{"formula": "Sc4Ni5Zn", "sg": "P4/mmm", "xc": "PET-OMat-S (machine-learned potential)", "isotropic shear modulus μ (Hill approximation) [GPa]": 44.29, "VRH-averaged elastic modulus E [GPa]": 117.2, "elastic stiffness coefficient c11 [GPa]": 148.3, "elastic stiffness coefficient c12 [GPa]": 95.25, "elastic stiffness coefficient c13 [GPa]": 85.20, "elastic stiffness coefficient c33 [GPa]": 164.5}
{"formula": "ZrTiN", "sg": "Pmmn", "xc": "MACE-MPA-0 (machine-learned potential)", "isotropic shear modulus μ (Hill approximation) [GPa]": 67.60, "VRH-averaged elastic modulus E [GPa]": 175.0, "Poisson's ratio (Hill)": 0.294}
{"formula": "Ba5Sr2Au2", "sg": "P-3m1", "xc": "DFT-PBEsol", "isotropic shear modulus μ (Hill approximation) [GPa]": 5.27, "VRH-averaged elastic modulus E [GPa]": 13.85, "elastic stiffness coefficient c11 [GPa]": 22.56, "elastic stiffness coefficient c12 [GPa]": 7.48, "elastic stiffness coefficient c13 [GPa]": 6.97, "elastic stiffness coefficient c33 [GPa]": 24.60}
{"formula": "LaPdNiSb2", "sg": "P4/nmm", "xc": "PET-OMat-S (machine-learned potential)", "isotropic shear modulus μ (Hill approximation) [GPa]": 28.41, "VRH-averaged elastic modulus E [GPa]": 77.46, "elastic stiffness coefficient c11 [GPa]": 131.4, "elastic stiffness coefficient c12 [GPa]": 67.88, "elastic stiffness coefficient c13 [GPa]": 79.80, "elastic stiffness coefficient c33 [GPa]": 132.2}
{"formula": "BaFeCoP2", "sg": "I-4m2", "xc": "PET-OMat-S (machine-learned potential)", "isotropic shear modulus μ (Hill approximation) [GPa]": 58.94, "VRH-averaged elastic modulus E [GPa]": 143.6, "elastic stiffness coefficient c11 [GPa]": 175.7, "elastic stiffness coefficient c12 [GPa]": 42.49, "elastic stiffness coefficient c13 [GPa]": 48.60, "elastic stiffness coefficient c33 [GPa]": 136.2}
{"formula": "InGa3Al2N6", "sg": "Pmm2", "xc": "MACE-MPA-0 (machine-learned potential)", "isotropic shear modulus μ (Hill approximation) [GPa]": 93.50, "VRH-averaged elastic modulus E [GPa]": 235.2, "Poisson's ratio (Hill)": 0.258, "Vickers hardness (empirical model) [GPa]": 14.12}
{"formula": "Ba2LaTaO6", "sg": "C2/m", "xc": "MACE-MPA-0+D3(BJ) (machine-learned potential)", "isotropic shear modulus μ (Hill approximation) [GPa]": 45.24, "VRH-averaged elastic modulus E [GPa]": 121.4, "Poisson's ratio (Hill)": 0.342, "isotropic aggregate VP [km s⁻¹]": 5.177, "aggregate shear-wave velocity VS [km s⁻¹]": 2.537, "Debye temperature ΘD from the average sound velocity [K]": 334.5}
{"formula": "Fe2NiGa", "sg": "I4/mmm", "xc": "PET-OMat-S (machine-learned potential)", "isotropic shear modulus μ (Hill approximation) [GPa]": 46.29, "VRH-averaged elastic modulus E [GPa]": 125.5, "elastic stiffness coefficient c11 [GPa]": 167.7, "elastic stiffness coefficient c12 [GPa]": 159.1, "elastic stiffness coefficient c13 [GPa]": 109.8, "elastic stiffness coefficient c33 [GPa]": 209.0}
{"formula": "Sc2NiAl", "sg": "P4/mmm", "xc": "SevenNet-0 (machine-learned potential)", "isotropic shear modulus μ (Hill approximation) [GPa]": 22.56, "VRH-averaged elastic modulus E [GPa]": 61.21, "elastic stiffness coefficient c11 [GPa]": 102.8, "elastic stiffness coefficient c12 [GPa]": 70.54, "elastic stiffness coefficient c13 [GPa]": 62.10, "elastic stiffness coefficient c33 [GPa]": 70.48}
{"formula": "Mn2HfWO8", "sg": "Cmmm", "xc": "PET-OMat-S (machine-learned potential)", "remark": "not the ground state", "isotropic shear modulus μ (Hill approximation) [GPa]": 57.96, "VRH-averaged elastic modulus E [GPa]": 152.7, "Poisson's ratio (Hill)": 0.317, "isotropic aggregate VP [km s⁻¹]": 5.595, "aggregate shear-wave velocity VS [km s⁻¹]": 2.894, "Debye temperature ΘD from the average sound velocity [K]": 421.3}
{"formula": "NiPt5Al2", "sg": "I4/mmm", "xc": "EAM (force field)", "isotropic shear modulus μ (Hill approximation) [GPa]": 65.30, "VRH-averaged elastic modulus E [GPa]": 179.1, "largest normal-mode wavenumber at the simulation cell's Brillouin-zone center [cm^-1]": 301.3, "Poisson's ratio (Hill)": 0.372, "isotropic aggregate VP [km s⁻¹]": 4.526, "aggregate shear-wave velocity VS [km s⁻¹]": 2.046}
{"formula": "Lu4Se3S", "sg": "Pm-3m", "xc": "PET-MAD-S 1.6 (machine-learned potential)", "isotropic shear modulus μ (Hill approximation) [GPa]": 37.47, "VRH-averaged elastic modulus E [GPa]": 98.73, "largest normal-mode wavenumber at the simulation cell's Brillouin-zone center [cm^-1]": 227.6, "E_mix (ref. LuS and LuSe, both Fm-3m) [meV/atom]": 24.21, "Poisson's ratio (Hill)": 0.318, "isotropic aggregate VP [km s⁻¹]": 3.869}
{"formula": "Sn3GeSSe7", "sg": "Cm", "xc": "PET-MAD-S 1.6+D3(BJ) (machine-learned potential)", "isotropic shear modulus μ (Hill approximation) [GPa]": 18.30, "VRH-averaged elastic modulus E [GPa]": 47.27, "Poisson's ratio (Hill)": 0.292}
{"formula": "SrCa2Te3", "sg": "Immm", "xc": "PET-OMat-S+D3(BJ) (machine-learned potential)", "isotropic shear modulus μ (Hill approximation) [GPa]": 24.27, "VRH-averaged elastic modulus E [GPa]": 60.65, "Poisson's ratio (Hill)": 0.249, "isotropic aggregate VP [km s⁻¹]": 3.962, "aggregate shear-wave velocity VS [km s⁻¹]": 2.289, "Debye temperature ΘD from the average sound velocity [K]": 236.1}
{"formula": "ZnInAsSe", "sg": "R3m", "xc": "PET-MAD-S 1.6+D3(BJ) (machine-learned potential)", "isotropic shear modulus μ (Hill approximation) [GPa]": 25.22, "VRH-averaged elastic modulus E [GPa]": 66.03, "elastic stiffness coefficient c11 [GPa]": 95.70, "elastic stiffness coefficient c12 [GPa]": 40.45, "elastic stiffness coefficient c13 [GPa]": 34.98, "elastic stiffness coefficient c33 [GPa]": 106.2}
{"formula": "Sn3Ge5S3Te5", "sg": "Pm", "xc": "rVV10", "isotropic shear modulus μ (Hill approximation) [GPa]": 17.87, "VRH-averaged elastic modulus E [GPa]": 44.30, "Poisson's ratio (Hill)": 0.240}
{"formula": "CaPdSeO6", "sg": "P312", "xc": "MACE-MPA-0 (machine-learned potential)", "isotropic shear modulus μ (Hill approximation) [GPa]": 49.66, "VRH-averaged elastic modulus E [GPa]": 128.0, "elastic stiffness coefficient c11 [GPa]": 226.6, "elastic stiffness coefficient c12 [GPa]": 89.64, "elastic stiffness coefficient c13 [GPa]": 56.12, "elastic stiffness coefficient c33 [GPa]": 116.0}
{"formula": "VSnO4", "sg": "I4_1md", "xc": "PET-OMat-S (machine-learned potential)", "isotropic shear modulus μ (Hill approximation) [GPa]": 90.26, "VRH-averaged elastic modulus E [GPa]": 234.8, "elastic stiffness coefficient c11 [GPa]": 400.3, "elastic stiffness coefficient c12 [GPa]": 20.49, "elastic stiffness coefficient c13 [GPa]": 143.4, "elastic stiffness coefficient c33 [GPa]": 366.7}
{"formula": "Y2ZrRh3", "sg": "P-3m1", "xc": "PET-OMat-S (machine-learned potential)", "isotropic shear modulus μ (Hill approximation) [GPa]": 35.58, "VRH-averaged elastic modulus E [GPa]": 97.22, "elastic stiffness coefficient c11 [GPa]": 174.6, "elastic stiffness coefficient c12 [GPa]": 101.8, "elastic stiffness coefficient c13 [GPa]": 94.72, "elastic stiffness coefficient c33 [GPa]": 159.0}
{"formula": "MgZrSn", "sg": "P4/nmm", "xc": "MACE-MPA-0 (machine-learned potential)", "isotropic shear modulus μ (Hill approximation) [GPa]": 40.22, "VRH-averaged elastic modulus E [GPa]": 105.2, "elastic stiffness coefficient c11 [GPa]": 136.9, "elastic stiffness coefficient c12 [GPa]": 91.42, "elastic stiffness coefficient c13 [GPa]": 48.61, "elastic stiffness coefficient c33 [GPa]": 167.5}
{"formula": "Sr4Pb4S4Te3Se", "sg": "R3m", "xc": "MACE-MPA-0 (machine-learned potential)", "isotropic shear modulus μ (Hill approximation) [GPa]": 21.81, "VRH-averaged elastic modulus E [GPa]": 54.72, "elastic stiffness coefficient c11 [GPa]": 65.64, "elastic stiffness coefficient c12 [GPa]": 20.87, "elastic stiffness coefficient c13 [GPa]": 26.12, "elastic stiffness coefficient c33 [GPa]": 56.92}
{"formula": "Ba2BiAs5", "sg": "Cm", "xc": "MACE-MPA-0 (machine-learned potential)", "isotropic shear modulus μ (Hill approximation) [GPa]": 15.84, "VRH-averaged elastic modulus E [GPa]": 40.79, "largest normal-mode wavenumber at the simulation cell's Brillouin-zone center [cm^-1]": 195.3, "E_mix (ref. BaAs3 and BaBi3, both C2/m) [meV/atom]": 3.765, "Poisson's ratio (Hill)": 0.287, "isotropic aggregate VP [km s⁻¹]": 2.984}
{"formula": "Y2AuCuSi2", "sg": "P-6m2", "xc": "PET-MAD-S 1.6 (machine-learned potential)", "isotropic shear modulus μ (Hill approximation) [GPa]": 51.42, "VRH-averaged elastic modulus E [GPa]": 130.5, "elastic stiffness coefficient c11 [GPa]": 192.9, "elastic stiffness coefficient c12 [GPa]": 71.92, "elastic stiffness coefficient c13 [GPa]": 65.08, "elastic stiffness coefficient c33 [GPa]": 103.0}
{"formula": "AsNO", "sg": "Cc", "xc": "DFT-r2SCAN", "isotropic shear modulus μ (Hill approximation) [GPa]": 28.38, "VRH-averaged elastic modulus E [GPa]": 70.34, "Poisson's ratio (Hill)": 0.239, "isotropic aggregate VP [km s⁻¹]": 4.619, "aggregate shear-wave velocity VS [km s⁻¹]": 2.704, "Debye temperature ΘD from the average sound velocity [K]": 362.2}